1. TaW4Cr4 (I4/mmm), pressure: 3 GPa: r²SCAN+rVV10 average DOS within approximately ±0.2 eV of the Fermi level 0.491 states/eV per atom
2. Fe5Al3 (Cmmm): PET-OMat-S (machine-learned potential) volume 11.6 Å^3/atom
3. MgCd6S7 (R3m), -0.75% isotropic strain within the (0001) plane: DFT (PBEsol) harmonic average of the effective mass of holes over crystal directions 0.392 m₀, strain energy 1.010 meV/atom, average in-plane stress (tensile positive) -0.735 GPa
4. NbMo (Pm-3m): DFT (PBEsol) theoretical density 9.618 g/cm3, mean nearest-neighbour (NN) spacing 2.767 Å, cell length a 3.195 Å, mean bond length between the Nb site and its 8 nearest neighbours 2.767 Å
5. C16H28CuN2O2 (C2/c): DFT (r2SCAN) (remark: doubtful) harmonic average of the effective mass of holes over crystal directions 6.005 m₀
6. demicheleite-(Cl) (bismuth sulfide chloride): rev-vdW-DF2 me* 0.76 m₀
7. Ba2Nb5O9 (P4/mmm), +2.25% biaxial strain in the (100) plane: hybrid DFT (HSE06) calculated band gap Eg 0.00 eV
8. ZnPb4S3Se2 (I4/mmm): hybrid DFT (HSE06) calculated Eg (direct) 1.614 eV
9. C20H16Br2 (P-1), +0.8% isotropic strain within the (001) plane: HSE06+D3 calculated band gap Eg 4.23 eV
10. Al2TiO5 (aluminium titanate) (Pnnm), +1% isotropic strain within the (010) plane: DFT (PBEsol) volume 11.9 Å^3/atom
11. Co2NiSn (P4/mmm): DFT (LDA) formation energy 0.06 eV/atom
12. WAu2 (P6/mmm): DFT (r2SCAN) elastic modulus C13 117.9 GPa, elastic modulus C33 523.7 GPa, elastic modulus C44 33.58 GPa, Poisson's ratio νH in the Hill approximation 0.376, longitudinal wave velocity of the polycrystalline aggregate 4.014 km/s, transverse elastic wave velocity in the polycrystal 1.791 km/s
13. ordered Hg0.6Zn0.4Te (R3m): Stillinger-Weber (force field) Voigt–Reuss–Hill shear modulus 16.75 GPa, Young's modulus (Voigt–Reuss–Hill average) 44.94 GPa, elastic modulus C11 75.62 GPa, elastic modulus C12 37.33 GPa, elastic modulus C13 32.56 GPa, elastic modulus C33 69.60 GPa
14. CrCo (Pm-3m), fixed CrAl cell: DFT (r2SCAN) net magnetization 0.78 Bohr magnetons per atom
15. wurtzite ZnO (P63mc), +1.2% biaxial strain in the (10-10) plane: DFT (r2SCAN) harmonic average of the effective mass of holes over crystal directions 0.596 m₀, strain energy 2.062 meV/atom, average in-plane stress (tensile positive) 2.358 GPa [observed: unstrained ZnO (wurtzite, P63mc): hole mass 0.59 m_e (single value)]
16. WPtSe2Te2, 2D slab: optB86b-vdW (remark: doubtful) vacuum work function 4.75 eV
17. Co4Pt3 (Imm2): PET-OMat-S (machine-learned potential) Voigt–Reuss–Hill shear modulus 86.98 GPa, Young's modulus (Voigt–Reuss–Hill average) 225.6 GPa, Poisson's ratio νH in the Hill approximation 0.297, longitudinal wave velocity of the polycrystalline aggregate 4.503 km/s, transverse elastic wave velocity in the polycrystal 2.421 km/s, θD from the mean sound velocity 341.2 K
18. ordered Zn0.5Cd0.5Se2 (P2_1/c): SevenNet-l3i5 (machine-learned potential) Voigt–Reuss–Hill shear modulus 14.14 GPa, Young's modulus (Voigt–Reuss–Hill average) 38.98 GPa, Poisson's ratio νH in the Hill approximation 0.378, longitudinal wave velocity of the polycrystalline aggregate 3.522 km/s, transverse elastic wave velocity in the polycrystal 1.559 km/s, θD from the mean sound velocity 182.9 K
19. Al2Ga4SbPAs4 (Cm): hybrid DFT (HSE06) volume 23.5 Å^3/atom
20. YNiAlGa (Cmc2_1): DFT (r2SCAN) formation energy -0.70 eV/atom
21. CoPSe4 (C2/m): r²SCAN+rVV10 (remark: doubtful: the gap is so narrow that the bands may be inverted) harmonic average of the effective mass of holes over crystal directions 0.630 m₀
22. In5GaN3As3 (P3m1): DFT (PBEsol) formation energy 0.22 eV/atom
23. ordered CdSn0.5Ge0.5As2 (I-42m), +4.5% shear, axes [110] and [001]: DFT (r2SCAN) average DOS within approximately ±0.2 eV of the Fermi level 0.073 states/eV per atom, strain energy 5.944 meV/atom, τ 1.563 GPa
24. ordered WReS3.5Se0.5 (P3m1), pressure: 2 GPa: r²SCAN+D3(BJ) average DOS within approximately ±0.4 eV of the Fermi level 0.452 states/eV per atom
25. V3FeAl2C2 (P3m1), +2% isotropic strain within the (0001) plane: DFT (LDA) average DOS within approximately ±0.2 eV of the Fermi level 0.540 states/eV per atom, spin polarization P close to the Fermi level -20.21 %, maximum site-projected spin moment 1.463 Bohr magnetons
26. Cu4Zn2SiGeS8 (Amm2): HSE12s calculated Eg (direct) 2.128 eV
27. ordered In0.5Al0.5P0.5Sb0.5 (P-4m2): PET-MAD-S 1.6 (machine-learned potential) formation energy -0.32 eV/atom
28. CTe2 (carbon ditelluride) (Pbcn), -1.6% isotropic strain within the (001) plane: HSE06+D3 (remark: doubtful) me* 0.69 m₀
29. Mg4ZnTe5 (R3m): DFT (PBEsol) me* 0.15 m₀
30. Cu2Ni3Sn2 (C2/m), pressure: 9 GPa: DFT (PBEsol) average DOS within approximately ±0.2 eV of the Fermi level 0.576 states/eV per atom
31. LaNiO4 (P-1): DFT (PBEsol) net magnetization 0.16 Bohr magnetons per atom
32. alpha-V3S: DFT (r2SCAN) average DOS within approximately ±0.4 eV of the Fermi level 0.768 states/eV per atom